## gas-phase abstraction Ru(CH2CHCH2)2(cod) + CH3 → Ru(cyclo[CH2CH2CHCHCH2CHCHCH])(CH2CHCH2)2 + CH4, cod: 1,5-cyclooctadiene
ωB97M-V//ωB97X-D3(BJ) results
remark: this method missed its lab check on transition metals' reaction enthalpies
enthalpy of reaction at 298 K: -30.8 kJ mol⁻¹
Gibbs free energy change for the reaction at 100 °C and 1 bar: -37.3 kJ mol⁻¹
Gibbs free energy change for the reaction at 200 °C and 1 bar: -38.7 kJ mol⁻¹
Gibbs free energy change for the reaction at 300 °C and 1 bar: -40.1 kJ mol⁻¹
Gibbs free energy change for the reaction at 400 °C and 1 bar: -41.5 kJ mol⁻¹

## vapor-phase ligand metathesis of MoO₂Br₂ with SiCl(CH₃)₃ giving MoO₂BrCl and SiBr(CH₃)₃
CCSD(T)//ωB97X-D3(BJ) results
remark: not checked against measurements
enthalpy of reaction at 298 K: 9.6 kJ mol⁻¹